| Formula | Case | Functional | Remark | Distance from the C atom to its nearest neighbour, Ge (charge -2) [Å] | Displacement of the C atom from the lattice site (charge -2) [Å] |
|---|---|---|---|---|---|
| α-germanium(II) telluride | substitutional C impurity at the Ge site (C_Ge) | DD-RSH-CAM | this charge state isn't settled | 2.03 | 2.52 |